Computed values

| crystal | symmetry | case | functional | remark | surface energy [J/m2] |
|---|---|---|---|---|---|
| Bi8Pd3Rh(001) surface | P2/m | - | r²SCAN+rVV10 | - | 0.86 |
| Al2NNb3(111) surface | P4132 | - | r2SCAN meta-GGA | - | 2.30 |
| AuCa(111) surface | Cmcm | - | r²SCAN+rVV10 | - | 0.82 |
| Hf2ZrC2 | R-3m | (01-18) surface | r2SCAN meta-GGA | - | 1.94 |
| AgAlO4Zn2(102) surface | I-42m | - | r2SCAN meta-GGA | - | 1.24 |
| Cd5OS4 | I-4m2 | (100) surface | r2SCAN meta-GGA | - | 0.48 |
| Ba2GeTe4(110) surface | Ama2 | - | r2SCAN meta-GGA | - | 0.29 |
| Hf2Si(103) surface | I4/mcm | - | r²SCAN+rVV10 | - | 2.75 |
| Cd2GeS4(123) surface | I-4 | - | r2SCAN meta-GGA | - | 0.56 |
| ZrPd | Cmcm | (001) surface | r²SCAN+rVV10 | - | 2.10 |
| NiAs-type SbTi(10-10) surface | - | - | r2SCAN meta-GGA | - | 1.11 |
| CoGe3Ho(101) surface | Cmmm | without spin polarization | r2SCAN meta-GGA | - | 1.33 |
| CuRh3(10-17) surface | R-3m | - | r2SCAN meta-GGA | - | 2.28 |
| Ir3Ti4(021) surface | P-1 | - | r2SCAN meta-GGA | - | 1.97 |
| Ba2CdSe3 | Pnma | (001) surface | r²SCAN+rVV10 | - | 0.53 |
| chalcopyrite CuInS2(111) surface | I-42d | - | r2SCAN meta-GGA | may be polar | 0.63 |
| AsGa3SeTe2(001) surface | Cm | - | r²SCAN+rVV10 | may be polar | 0.57 |
| Bi2CuZr6(21-30) surface | P-62m | - | r²SCAN+rVV10 | - | 1.73 |
| Bi6IrO12(11-20) surface | R-3 | - | DFT (PBEsol) | - | 0.35 |
| LaPdSb(10-13) surface | P63/mmc | - | r²SCAN+rVV10 | - | 1.16 |
| ZnHPO4·H2O | P1 | (001) surface | r²SCAN+rVV10 | may be polar | 0.87 |
| ordered Mg0.8Zn0.2Se(110) surface | Cmc21 | - | r2SCAN meta-GGA | - | 0.47 |
| As2CdSn2(0001) surface | R-3m | - | r²SCAN+rVV10 | - | 0.51 |
| Cu2O4Zn(105) surface | I41/amd | - | r²SCAN+U | may be polar | 0.91 |